* single Cd atom on free-standing monolayer 1H-WSe2 with a V_WSe3 vacancy complex (one W and three neighbouring Se, cut from the upper face), saddle-point geometry for through-sheet diffusion: r²SCAN+rVV10 ΔE_def(sheet) 1.34 eV
* Sr adatom on a free-standing h-BN monolayer with a 21.8° 5-7 grain boundary with N-N bonds, saddle-point geometry for through-sheet diffusion: r²SCAN+rVV10 ΔE_def(sheet) 9.93 eV